Calculated properties

crystal & space group & functional & remark & top optical phonon [cm-1] \\
\hline
Au$_3$AgGe & C2/c & DFT (PBEsol) & without LO-TO splitting & 158 \\
Au2Ag6Sb & Immm & DFT (PBEsol) & without LO-TO splitting & 160 \\
HfNb2Si2C5 & P3m1 & PET-OMat-S (machine-learned potential) & without LO-TO splitting & 792 \\
Cu$_3$PtMg$_4$ & P4/mmm & HSE06 hybrid DFT & without LO-TO splitting & 288 \\
Ni$_3$VSe$_4$ & P$\bar{4}$2m & PET-OMat-S (machine-learned potential) & without LO-TO splitting & 324 \\
C$_7$H$_{10}$Se$_5$ & P1 & rVV10 & without LO-TO splitting & 3047 \\
La2Te2HF & P-6m2 & PET-MAD-S 1.6+D3(BJ) (machine-learned potential) & without LO-TO splitting & 788 \\
LiCd2GaTe4 & I-42m & PET-OMAD-S (machine-learned potential) & without LO-TO splitting & 314 \\